{"formula": "Ag5FI4", "sg": "I4/mmm", "xc": "rev-vdW-DF2", "remark": "doubtful: it includes the strain energy of another functional's geometry", "formation energy [eV/atom]": -0.4}
{"formula": "bct elemental tin", "sg": "I4/mmm", "xc": "PBEsol", "density of states within about 0.2 eV of the Fermi level [states/eV per atom]": 0.537, "mean Fermi velocity [10⁵ m/s]": 14.97, "shear modulus (Hill average) [GPa]": 14.57, "Young's modulus (Hill average) [GPa]": 40.20, "elastic constant C11 [GPa]": 62.45, "elastic constant C12 [GPa]": 47.91, "lab value": "Sn (I41/amd): shear modulus = 17.2 GPa; Sn (tetragonal, I41/amd): Young's modulus = 49.9 GPa"}